DFT (r2SCAN) gives monoclinic Ag<sub>4</sub>Cu<sub>3</sub>Ni<sub>2</sub> in C2/m, #12 a formation energy per atom of 0.13 eV atom⁻¹.
r²SCAN+rVV10 predicts that SnNbVS6 in P3m1 (remark: doubtful: it includes the strain energy of another functional's geometry) has a formation energy per atom of -0.92 eV atom⁻¹.
DFT (r2SCAN) predicts that TiVS3 in P21/m has a formation energy per atom of -1.39 eV atom⁻¹.
DFT (PBEsol) predicts that rhombohedral Sc<sub>4</sub>IrCu<sub>2</sub>Zn in R-3m, #166 has a formation energy per atom of -0.51 eV atom⁻¹.